Within HSE, IrRhAgGa (F-43m, cubic) is found to have a heat of formation of -0.08 eV atom⁻¹.

Sr3Ca3SnS8 (R-3m) (+3% uniaxial strain along [11-20], other dimensions held) was studied in GGA-PBEsol, where its lowest optical phonon frequency at Γ (imaginary shown as negative) equals 72.13 cm⁻¹.

ZrAg5Sb (P4/mmm, tetragonal) was studied in PET-MAD-S 1.6 (machine-learned potential), where its volume per atom equals 20.9 A^3/atom.

Cs2TeO4 (I4/mmm, tetragonal) was studied in GGA-PBEsol (remark: doubtful: it relaxed to a cell whose proportions differ from the given one's by over 8%), where its heat of formation equals -1.33 eV atom⁻¹.

Within CHGNet 0.3.0 (machine-learned potential), WNi4 (I4/m) (+2% uniaxial strain along [100], other dimensions held) is found to have a lowest optical phonon frequency at Γ (imaginary shown as negative) of 111.6 cm⁻¹.

Within mTASK, InMnGaF6 (P312, trigonal) (+3% biaxial strain in the (0001) plane) is found to have a theoretical energy gap of 5.53 eV.

Within GGA-PBEsol, ZrRuNiIn (F-43m) is found to have a lowest optical phonon frequency at Γ (imaginary shown as negative) of 152.3 cm⁻¹.

Within BEEF-vdW, NaAgTiF6 (P312, trigonal) is found to have a volume per atom of 15.8 A^3/atom.

Within SevenNet-0 (machine-learned potential), TiNiCuSi2 (I-4m2, tetragonal) (on the lattice of ZrNiCuSi2) (remark: without LO-TO splitting) is found to have a highest optical phonon frequency at Γ of 529 cm⁻¹.

Within r²SCAN, SrPtAs (P63/mmc, hexagonal) is found to have an ab-plane electron-phonon resistivity at room temperature of 34.88 μΩ cm, a c-axis electron-phonon resistivity at room temperature of 524.4 μΩ cm, an electron-phonon coupling strength λ of 0.849 and an electron mean free path λ (300 K) of 3.055 nm.

W2B (I4/mcm, tetragonal) (-1.5% biaxial strain in the (110) plane) was studied in r²SCAN, where its lattice parameter along the a axis equals 5.553 angstrom, its c lattice constant equals 4.686 angstrom, its ρ equals 17.41 g cm⁻³, its average distance from each atom to its closest neighbor equals 2.362 angstrom, its shortest center-to-vertex distance in the B coordination polyhedron equals 2.343 angstrom and its maximum first-shell B–neighbour separation r_max equals 2.390 angstrom. When unstrained W2B (tetragonal, I4/mcm) is measured, a = 5.564 Å and the density is 17.09 g/cm³ (theoretical density).

MgZnIn4O8 (F-43m, cubic) (-2.25% uniaxial strain along [111], other dimensions held) was studied in r2SCANh+SOC, where its theoretical lowest direct bandgap equals 3.170 eV.

Within SevenNet-0+D3(BJ) (machine-learned potential), La2InFeO6 (R-3, rhombohedral) (remark: not the ground state) is found to have an elastic stiffness c11 of 229.0 GPa, an elastic stiffness c12 of 154.5 GPa, an elastic stiffness c13 of 90.78 GPa, an elastic stiffness c33 of 213.0 GPa and an elastic stiffness c44 of 18.88 GPa.

Within r2SCAN+SOC, ZrRhPdAl (I-4m2, tetragonal) is found to have a heat of formation of -0.90 eV atom⁻¹.

Pd2AgGa2 (P-3m1) was studied in PET-OMat-S (machine-learned potential), where its heat of formation equals -0.36 eV atom⁻¹.

rock-salt SnSe (Fm-3m) was studied in GGA-PBEsol, where its isotropic aggregate VP equals 3.902 km s⁻¹, its transverse elastic wave velocity in the polycrystal equals 2.181 km s⁻¹ and its Debye temperature derived from elastic moduli equals 242.9 K. When SnSe (Pnma) is measured, the transverse speed of sound is 1250 m/s (ultrasonic pulse echo). When SnSe (phase not stated) is measured, the Debye temperature is 210 K (80 K). When SnSe (α, Pnma) is measured, the longitudinal speed of sound is 2717 m/s.